Within optB88-vdW, MoNi3 [Pm-3n] is found to have an E − E(Pmmn) of 45.31 meV per atom.

PtCu [Cmmm, orthorhombic] was studied in DFT (LDA) (remark: doubtful: it includes the strain energy of another functional's geometry), where its E − E(Pmmn) equals -19.81 meV per atom.